Simulation summary

* orthorhombic Pd2Bi in Cmc2_1, (010) slab, 18.2 Å film: HSE03 (remark: doubtful: it includes the strain energy of another functional's geometry) surface energy 0.86 J/m2